Q: What does MS0 give for TaNbZn2 (space group P4/mmm)?
A: The volume is 15.5 Å³/atom.

Q: What does GGA-PBEsol give for La3Tl3S3TeSe2 (space group #8)?
A: The static dielectric constant is 21.4.

Task: estimate the GGA-PBEsol result for KTlPb2Cl6 (space group #146).
Answer: bulk modulus 22 GPa

Task: estimate the HSE result for NbPtAl2 (space group #65).
Answer: calculated band gap 0.00 eV

Q: What does GGA-PBEsol give for BaMg5P4 (space group #164)?
A: The lowest optical phonon at the zone centre (negative if imaginary) is 75.13 cm⁻¹, the mean electronic relative permittivity is 9.190 and the long-wavelength refractive index (mean over directions) is 3.031.

Q: What does optB88-vdW give for Ru2CuAg (space group #47)?
A: The formation energy is 0.51 eV/atom.

Task: estimate the HISS+SOC result for Sn2Zn2SSe3 (space group #160).
Answer: calculated band gap 1.03 eV

Q: What does GGA-PBEsol give for YAuP (space group #187)?
A: The density is 9.047 g/cm³, the mean distance to the nearest neighbour is 2.629 Å, the lattice constant a is 4.157 Å, the lattice constant c is 3.886 Å and the mean distance from the Au site to its 3 nearest neighbours is 2.400 Å.

Task: estimate the r²SCAN result for BaZnCu (space group #187) (with the lattice vectors of BaAuCu).
Answer: resistivity at 300 K 25.6 μΩ cm

Q: What does r2SCAN-L give for HfPbGe2O8 (space group #12)?
A: The hole mass (harmonic mean over directions) is 1.745 m_e.

Task: estimate the LDA result for Ta2V3Fe (space group #166).
Answer: volume 13.7 Å³/atom

Task: estimate the r²SCAN result for LiThNS (space group #166).
Answer: static dielectric constant 16.2

Task: estimate the r²SCAN result for SnSi7 (space group #115) ((001) plane strained biaxially by -0.5%).
Answer: volume 21.6 Å³/atom

Q: What does HSE give for PtRu3 (space group #221) (remark: doubtful: it includes the strain energy of another functional's geometry)?
A: The formation energy is 0.08 eV/atom.

Task: estimate the r²SCAN result for NbTaMo4 (space group #35).
Answer: density 11.15 g/cm³, mean distance to the nearest neighbour 2.736 Å, lattice constant a 3.193 Å, lattice constant b 4.558 Å, lattice constant c 13.46 Å and mean distance from the Ta site to its 8 nearest neighbours 2.780 Å

Task: estimate the rev-vdW-DF2 result for PtGe2 (space group #225).
Answer: calculated band gap 0.00 eV
Measurements on PtGe2 (Pnnm) find a band gap of 0 eV (metallic, no gap).

Task: estimate the HSE result for GdIrSi3 (space group #107) (remark: without LO-TO splitting).
Answer: highest zone-center phonon 425 cm-1

Q: What does r²SCAN give for LaHg3Al (space group I4mm) (+1% biaxial strain in the (001) plane, other dimensions held)?
A: The calculated band gap is 0.00 eV.

Task: estimate the LDA result for Cs2SrRuO6 (space group #225).
Answer: electron effective mass 0.68 m_e

Q: What does AM05 give for SrMgGa4 (space group #187)?
A: The volume is 20.6 Å³/atom.

Q: What does r²SCAN give for Ti6ZnAs2 (space group #189)?
A: The lattice constant a is 6.884 Å, the lattice constant c is 3.518 Å, the density is 5.778 g/cm³ and the mean distance to the nearest neighbour is 2.592 Å.

Task: estimate the AM05 result for VCrPt4 (space group Pmmm) (-3% uniaxial strain along [010]).
Answer: density of states within about 0.2 eV of the Fermi level 0.895 states/eV per atom, spin polarisation near the Fermi level 20.33 % and largest spin moment on one atom 1.686 μB

Task: estimate the GGA-PBEsol result for BaNi3Zn2 (space group P6/mmm).
Answer: elastic constant C33 193.9 GPa, elastic constant C44 51.11 GPa, Drude plasma energy (mean over directions) 4.385 eV, Drude plasma energy (in the basal plane) 3.021 eV, Drude plasma energy (along c) 6.281 eV and resistivity times mean free path, ρλ (mean over directions) 14.80 10⁻¹⁶ Ω m²

Task: estimate the r2SCAN+rVV10 result for Cu2GeSeTe2 (space group Cmc21).
Answer: density of states within about 0.4 eV of the Fermi level 0.221 states/eV per atom

Task: estimate the r²SCAN result for PtAu5 (space group #65) ((100) plane strained biaxially by -3.6%) (remark: without LO-TO splitting).
Answer: highest zone-center phonon 170 cm-1

Task: estimate the LDA result for SnSi9 (space group #82).
Answer: calculated band gap 0.50 eV

Task: estimate the OFR2 result for AlHfZn (space group #107).
Answer: volume 16.6 Å³/atom

Task: estimate the TM result for BaAg2Sn2 (space group I4/mmm) (+1.5% biaxial strain in the (100) plane).
Answer: calculated band gap 0.00 eV

Task: estimate the PET-OMAD-S (machine-learned potential) result for SnHg2Cd2S5 (space group #44) (remark: without LO-TO splitting).
Answer: highest zone-center phonon 271 cm-1

Q: What does rVV10 give for Hf3Te2 (space group #139) (uniaxial [100] strain of +3%)?
A: The volume is 25.9 Å³/atom.

Q: What does r²SCAN give for Ba2Zn2O2SeTe (space group #156) (remark: without LO-TO splitting)?
A: The highest zone-center phonon is 584 cm-1.

Task: estimate the CHGNet 0.3.0 (machine-learned potential) result for Ni4Au (space group #166) (under an applied pressure of 6 GPa).
Answer: volume 12.2 Å³/atom